{"compound": "Pd(BF₄)F", "space_group": "No. 85", "method": "r2SCAN+rVV10", "volume per atom [A^3/atom]": 12.1}
{"compound": "(100)-oriented rock-salt ZrN surface", "method": "the study of adsorption in the RPA (on RPBE's orbitals and structures)", "ΔE_RPA(top − best non-top site) for CO [eV]": -0.09}